Compound	Symmetry	System	measured	Theory	Remark	me* [m_e]
AlAs₂Ga₃Sb₂	#115	-	-	r²SCAN	doubtful	0.06
BaO₉Pb₂Sn₃	#123	uniaxial [110] strain of +4.5%	-	GGA-PBEsol	-	0.21
hafnium titanate	#26	+1.5% biaxial (100) strain at constant perpendicular cell length	-	AM05	-	1.24
Ba₂O₉PbSn₃	#123	10 GPa	-	GGA-PBE	-	0.23
BaGe₂MgO₈Sr₂	#164	-1.5% (0001) biaxial strain	-	GGA-PBE	-	0.39
anatase titanium dioxide	#141	-3% biaxial (100) strain at constant perpendicular cell length	unstrained TiO2 (anatase, I41/amd): electron mass 1 m_e (single crystal)	GFN1-xTB (tight binding)	doubtful	0.94
Cd3Be3SSe5	P3m1	-	-	GGA-PBE	-	0.15
In3GaP4	Pmm2	+3% biaxial strain in the (001) plane	-	PBE+D3(BJ)	-	0.06
S₃SiZn	#9	-	-	GGA-PBE	doubtful	0.63
GeO₄Si	#216	using the SnSiO₄ cell parameters	-	GGA-PBE	-	0.35
KNaSe	#129	-	-	LDA (VWN)	-	0.26
AlGaIn₂N₄	#8	-	-	GGA-PBE	-	0.10
YScGaN3	Imm2	-	-	AM05	-	0.34
HfO₈TiZr₂	#6	-	-	GGA-PBEsol	-	1.16
AlBP₂	#6	uniaxial [001] strain of -1%	-	GGA-PBE	doubtful	0.39
Ge₃PbSe₄	#6	+3% biaxial (001) strain at constant perpendicular cell length	-	rev-vdW-DF2	-	0.31
Hf₃O₈Zr	#1	-	-	optB88-vdW	-	1.39
I-gold(I) bromide	-	shear strain of +2.4% between the [001] and [100] directions	-	PBE+D3(BJ)	-	0.19
ClPb₂Sb	#156	-	-	GGA-PBE	-	0.35
GeSb₄SnTe₈	-	sheet, uniaxial strain of +2% parallel to the shortest primitive vector	-	GGA-PBE	-	0.11
CsHgAs3O6	R3	-1% biaxial strain in the (0001) plane	-	TPSS	-	0.97
lead metastannate	#155	-	-	PBE+D3	doubtful	0.68
titanium orthosilicate	#216	-	-	SCAN	-	3.84
Pb3ZrTi2O9	P4mm	+2.4% uniaxial strain along [001], other dimensions held	-	GGA-PBE	-	1.04
cesium auride	#221	uniaxial [111] strain of -2.25%	-	GGA-PBEsol	-	0.19
MgO₃Zn₂	#186	12 GPa	-	GGA-PBEsol	-	0.23
CaMgO₃Zn	#156	-	-	GGA-PBEsol	-	0.29
Ge₃Si₇	#160	-	-	r²SCAN	-	0.26
In3GaTeSe3	P3m1	-	-	LAK	-	0.12
pyrochlore yttrium pyrogermanate	-	-	-	GGA-PBE	-	0.31
S₂SnZn	-	sheet	-	r²SCAN	-	0.55
STeW	#160	4 GPa	-	PBE+D3(BJ)	-	0.38